Simulation summary

r²SCAN+rVV10 gives a gain peak (mostly the Si-H stretch of SiH bonded to two Si) in the infrared difference spectrum (after less before, reacting groups only, field normal to the surface, 20 cm-1 line width) of the step H* + H* → H2(g) (with both atoms from the first of two neighbouring top atoms that aren't dimerised (SiH-H and SiH-H); each site atom also has an outer H) on H-covered Si(001)-2×1 (2.4 nm² cell) (remark: not checked against measurements; this method's intensities are noisy on Si and Ge, and weak ones by twofold or more; the product may have lower forms) an infrared intensity gained (per cell, as that of one line of the same height) of 6.2 km/mol.
r²SCAN+rVV10 predicts that a gain peak (mostly the rock of CH3 bonded to N; the higher in wavenumber of 2 such) in the infrared difference spectrum (after less before, reacting groups only, field normal to the surface, 20 cm-1 line width) of the step O-H* + SiMe2(NMe2)2 → O-SiMe(NMe2)2* + CH4 on SiO2 (amorphous, surface OH: 4.1 nm⁻²) (simulation cell of 1.5 nm²) (remark: not checked against measurements; one small patch, and a learned potential made the glass; the product may have lower forms) has an infrared intensity gained (per cell, as that of one line of the same height) of 32 km/mol.
r²SCAN+rVV10 gives a gain peak (mostly the antisymmetric N-H stretch of hydrogen-bonded NH2 bonded to Hf and Si) in the infrared difference spectrum (after less before, reacting groups only, field normal to the surface, 20 cm-1 line width) of the step N-H* + Hf(OMe)4 → N-Hf(OMe)3* + MeOH on β-Si3N4(0001) with 6.0 NH2/nm² and 6.0 NH/nm² (simulation cell of 1.5 nm²) (remark: not checked against measurements; the product may have lower forms) an infrared intensity gained (per cell, as that of one line of the same height) of 19 km/mol.